DFT results

Task: estimate the r2SCAN result for Ta7Si (Pm-3).
Answer: mass density 15.33 g/cm³, decomposition energy ΔE_d (compound minus competing phases) 86 meV per atom, cohesive energy per atom 7.71 eV per atom and DOS at E_F 0.91 per eV per atom

Q: What does r2SCAN give for ZrV2H (C2)?
A: The mass density is 6.07 g/cm³, the decomposition energy ΔE_d (compound minus competing phases) is 63 meV per atom, the cohesive energy per atom is 4.52 eV per atom and the DOS at E_F is 0.87 per eV per atom.

Task: estimate the r2SCAN+rVV10 result for Be2CON2 (P6_3/mmc).
Answer: atomic volume 8.8 Å^3/atom

Q: What does r2SCAN give for Pr3Lu3CrSbTe (P-6)?
A: The heat of formation is -0.69 eV per atom.

Task: estimate the r2SCAN+rVV10 result for AuTaSbS5 (C2/m).
Answer: calculated E_gap 0.21 eV

Q: What does r2SCAN+rVV10 give for Ag2Be2SnS5 (P1)?
A: The heat of formation is -0.63 eV per atom.

Task: estimate the r2SCAN+U result for CuMn(CO3)2 (P21/c).
Answer: compression modulus 113 GPa

Q: What does r2SCAN+rVV10 give for Sr3MgAs6O18I2 (P3)?
A: The atomic volume is 15.0 Å^3/atom.

Task: estimate the r2SCAN result for ordered In0.5Ga1.5O3 (Pbca).
Answer: net spin moment 0.00 μB/atom

Q: What does r2SCAN+rVV10 give for Au2Sn2O3 (P21/c)?
A: The heat of formation is -1.20 eV per atom.

Task: estimate the r2SCAN+U result for TiNbO4 (C2/m).
Answer: net spin moment 0.00 μB/atom

Q: What does r2SCAN give for Sr2ON2 (I41/amd)?
A: The heat of formation is -1.54 eV per atom.

Task: estimate the r2SCAN result for LiCrS2 (P6_3mc).
Answer: heat of formation -1.29 eV per atom

Task: estimate the r2SCAN+rVV10 result for the (3 3 1) zinc-blende MnTe surface (remark: may be polar).
Answer: surface energy σ 0.58 J m⁻²

Q: What does HSE06 give for Li2Tc4O9 (C2/c)?
A: The calculated E_gap is 2.18 eV.

Q: What does r2SCAN+U give for rhombohedral FeF3?
A: The G is 37 GPa and the Young's modulus E is 75 GPa.

Task: estimate the r2SCAN+rVV10 result for InSnBSe5 (R3m).
Answer: net spin moment 0.00 μB/atom

Task: estimate the r2SCAN result for KNaTiF6 (Pna21).
Answer: heat of formation -3.50 eV per atom

Task: estimate the HSE06 result for AgThNTe (P4/nmm).
Answer: calculated E_gap 2.00 eV

Task: estimate the r2SCAN+rVV10 result for Ge3S5 (Cmcm).
Answer: atomic volume 25.2 Å^3/atom

Q: What does the learned potential PET-MAD, at its own relaxed structure and not DFT's give for AuZn2 (Pnma)?
A: The MLIP-relaxed volume is 15.37 Å^3/atom, the MLIP formation energy (MLIP-relaxed structures) is -0.210 eV per atom and the machine-learned force field energy above the hull of competing phases at MLFF-optimised geometries is -3 meV per atom.

Task: estimate the r2SCAN result for ScCo4Al8 (I4/mmm) (remark: the magnetic order is undecided).
Answer: net spin moment 0.00 μB/atom

Q: What does r2SCAN give for FePd2Al3 (P4/mmm)?
A: The compression modulus is 156 GPa.

Q: What does r2SCAN+rVV10 give for the (10-10) Na6Cd2O2(O2)3 surface (P3m1)?
A: The surface energy σ is 0.77 J m⁻².

Q: What does r2SCAN give for the (10-10) surface of Ti3Mn3Ge2Si (P-62m)?
A: The surface energy σ is 2.19 J m⁻².

Task: estimate the r2SCAN result for Cu2MgO4 (Fd-3m).
Answer: net spin moment 0.57 μB/atom

Q: What does r2SCANh give for NbO2 (I41/amd)?
A: The mass density is 5.91 g/cm³ and the decomposition energy ΔE_d (compound minus competing phases) is 101 meV per atom.
In the lab, NbO2 (I41/a) shows a density of 5.9 g/cm³ (X-ray).

Q: What does r2SCAN+rVV10 give for GeS4 (P21)?
A: The calculated direct band gap is 2.39 eV.

Q: What does r2SCAN give for LaPd6Si3 (P2_1/m)?
A: The net spin moment is 0.00 μB/atom.

Q: What does Slack's formula on r2SCAN's elastic constants give for Be3WMo2N6 (P3m1)?
A: The lattice thermal conductivity at 300 K from the Slack model is 41.4 W m⁻¹ K⁻¹.

Q: What does r2SCANh give for 2H alpha-In2Se3?
A: The calculated direct band gap is 1.60 eV, the calculated band gap with SOC is 1.46 eV, the mass density is 5.50 g/cm³ and the decomposition energy ΔE_d (compound minus competing phases) is 6 meV per atom.
When In2Se3 (hexagonal) is measured, the density is 5.8 g/cm³ (298 K). When In2Se3 (phase not stated) is measured, the smallest direct gap is 1.42 eV (direct). When In2Se3 (α) is measured, the band gap is 1.35 eV.

Q: What does r2SCAN give for ScSbO4 (Cmmm)?
A: The mass density is 5.38 g/cm³, the decomposition energy ΔE_d (compound minus competing phases) is -83 meV per atom and the cohesive energy per atom is 5.54 eV per atom.